DFT-PBEsol gives Pt2Co2SiGe (P4mm) a density of states N(E) averaged over approximately E_F ± 0.4 eV of 0.935 states/eV per atom, a spin polarization P close to the Fermi level of -4.93 %, a G_H of 51.34 GPa, a Young's modulus E in the Hill approximation of 143.3 GPa, a C11 of 289.9 GPa and a C12 of 180.3 GPa.

DFT-PBEsol predicts that Li2SrAsH (Cmcm) has a harmonic mean of the directional hole effective masses of 0.362 m_0, a G_H of 30.59 GPa, a Young's modulus E in the Hill approximation of 72.95 GPa, a Hill-averaged Poisson ratio of 0.192 and a polycrystalline P-wave velocity of 4.774 km s⁻¹.

hybrid DFT (HSE06) predicts that chlorine replacing oxygen (Cl_O) (site 2 of 4) in Ca1 O4 Sb1 (P-1) (sublattice concentration 1/16) has a calculated widest band gap in the vicinity of the Fermi level of 1.473 eV, a calculated energy gap between occupied and unoccupied states of 1.361 eV, a total spin moment per cell of 1 Bohr magnetons and a largest on-site spin moment of 0.164 Bohr magnetons.

DFT (r2SCAN) predicts that a thin (11-20)-oriented layer of ordered Hf0.5Ti0.5Ni (thickness t ≈ 8 Å (ordered-cell indices), Pd substitution at the outermost Ni sites) has a workfunction of 4.17 eV.

DFT-PBEsol gives the neutral iridium vacancy (V_Ir) in RuIrNi2Al4 intermetallic (R-3m) (32-site supercell, all Δμ = 0 relative to the elemental phases) a formation energy E_f of 1.34 eV.

r²SCAN+rVV10 gives a neutral O interstitial in Sc2Co3Ga (R-3m) (24-atom cell) a density of states N(E) averaged over approximately E_F ± 0.4 eV of 0.734 states/eV per atom, a spin polarization P close to the Fermi level of -33.19 %, a total spin moment per cell of 11.86 Bohr magnetons and a largest on-site spin moment of 1.556 Bohr magnetons.

DFT (LDA) gives Ag2 Cd1 Ge1 Se3 Te1 (Cm) (remark: doubtful: it includes the strain energy of another functional's geometry) a ΔE_f of -0.17 eV/atom.

PBEsol+SOC gives the (110) face of TaVRuAl intermetallic (F-43m) (4.4 Å thick film) (remark: doubtful: it includes the strain energy of another functional's geometry) a specific surface energy of 2.50 J m-2.

DFT-PBEsol predicts that TaNbMoP3 (Amm2) has a minimum optical phonon frequency ω_min at the Γ point (imaginary modes negative) of 93.58 cm⁻¹.

DFT (r2SCAN) predicts that the (11-20) face of S1 Sb1 Sc2 (R3m) (3.7 Å thick film) has a workfunction of 3.98 eV.

hybrid DFT (HSE06) gives the (100) surface of WMo10 (C2/m) (9.5 Å film) a calculated band-gap energy of 0.00 eV.

hybrid DFT (HSE06) predicts that the (100) face of YPd2Ga intermetallic (Pnma) (10.9 Å thick film) has a calculated band-gap energy of 0.00 eV.

DFT-PBEsol predicts that the (010) face of Ti2TaMo6 intermetallic (C2/m) (6.6 Å thick film) has a workfunction of 4.81 eV.

TM gives TaRhCoZn intermetallic (F-43m) a density of states N(E) averaged over approximately E_F ± 0.2 eV of 0.401 states/eV per atom, a mean magnitude of the group velocity on the Fermi surface of 2.894 10⁵ m/s, a spin polarization P close to the Fermi level of 91.63 % and a largest on-site spin moment of 0.952 Bohr magnetons.

hybrid DFT (HSE06) gives the neutral selenium vacancy (V_Se) in silver aluminum selenide (AgAlSe2) (P-4m2) (32-atom host supercell) a mean outward relaxation of the nearest neighbours around the defect of -0.831 Å and a greatest distance moved by any host atom of 1.926 Å.

DFT (r2SCAN) predicts that half-Heusler HoAuPb has a ΔE_f of -0.78 eV/atom.